First-principles data

Q: What does DFT-r2SCAN give for VMoF6 [R-3, No. 148]?
A: The formation energy is -2.95 eV per atom.

Task: estimate the HSEsol result for Cs2NaP7 [Cm, No. 8].
Answer: formation energy -0.38 eV per atom

Q: What does r²SCAN+U give for SrLaFeO4 [P4/mmm, No. 123]?
A: The formation energy is -2.87 eV per atom.

Task: estimate the r²SCAN+U+rVV10 result for Cs2CoVCl6 [Pmma, No. 51].
Answer: formation energy -1.80 eV per atom

Q: What does r²SCAN+rVV10 give for ThSnOSe2 [P4/nmm, No. 129]?
A: The formation energy is -2.09 eV per atom.

Task: estimate the DFT-HSE06 result for CsHg2GaF6 [I-4, No. 82].
Answer: formation energy -2.08 eV per atom

Task: estimate the DFT-r2SCAN result for VRh3Ir4 [P4/mmm, No. 123].
Answer: formation energy -0.25 eV per atom

Q: What does DFT-PBE give for TiTaAlC [P63mc, No. 186]?
A: The formation energy is -0.67 eV per atom.